Crystal  Space group  Method  Lattice parameter along the a axis [Å]  Unit-cell parameter b [Å]  Lattice parameter c [Å]  Density [g/cm³]  Average nearest-neighbor distance [Å]  Cell angle beta (conventional cell) [degrees]
AgAl2S3I  Cm, monoclinic  HSE06  12.86  3.746  7.306  3.673  2.332  98.62